{"formula": "MnGeF4", "sg": "R-3m", "xc": "rVV10", "formation enthalpy [eV atom⁻¹]": -2.25}